Computed values

Crystal; Symmetry; Theory; Result
Nb2BeBP; P-6m2; r2SCAN meta-GGA; "decomposition energy ΔE_d (compound minus competing phases) 0 meV atom⁻¹; energy of cohesion 6.12 eV/atom; density of states at the Fermi level 0.22 per eV per atom"
MoO₆Te; No. 148; r²SCAN+rVV10; decomposition energy ΔE_d (compound minus competing phases) 53 meV atom⁻¹
Ca₂GaMgN₃; No. 8; r2SCAN meta-GGA; decomposition energy ΔE_d (compound minus competing phases) 16 meV atom⁻¹
AuK₃Sn₄; No. 59; r²SCAN+rVV10; decomposition energy ΔE_d (compound minus competing phases) -21 meV atom⁻¹